At the r2SCAN + T-matrix and Boltzmann transport level, a nickel atom occupying an aluminum lattice site (NiAl) in zinc-blende AlAs (defect conc. 1E20/cm³, zero charge, 3 unpaired e⁻, temp. 300 K, relaxation-time approx.) (remark: this method missed its lab check; leaves out scattering by the defect's spin or reorientation) shows a frequency at which the cumulative κL reaches 50% of its total of 2.0 THz and a mean free path below which phonons carry 50% of the heat of 330 nm.

At the r2SCAN + T-matrix and Boltzmann transport level, boron at an interstitial site (B_{i}) in B3 AlP (charge state +1, free-carrier scattering neglected, defect concentration 1 × 10²⁰ cm⁻³, T = 300 K, RTA) (remark: this method missed its lab check on dopants that give free carriers; the defect's scattering is probably a little low) shows a frequency at which the cumulative κL reaches 50% of its total of 3.2 THz and a mean free path below which phonons carry 50% of the heat of 94 nm.

According to r2SCAN + T-matrix and Boltzmann transport, a sodium atom occupying a boron lattice site (NaB) in cubic BAs (1E20 defects/cm3 of charge -2, Na shifted off its lattice site (interstitial-like, adjacent vacancy), no phonon scattering by carriers, single-mode RTA, 300 K) (remark: this method missed its lab check on dopants that give free carriers) has a frequency at which the cumulative κL reaches 50% of its total of 1.5 THz and a mean free path below which phonons carry 50% of the heat of 1400 nm.

According to HSE06 (partly with r2SCAN force constants) + T-matrix and Boltzmann transport, Re on Mg's site in MgO in Fm-3m (charge -1, no free-carrier scattering, 1e20 defects/cm³, 300 K, relaxation-time approximation) (remark: the same calculation in r2SCAN missed its lab check on dopants that give free carriers; the defect's scattering is probably a little low) has a frequency at which the cumulative κL reaches 50% of its total of 6.9 THz and a mean free path below which phonons carry 50% of the heat of 16 nm.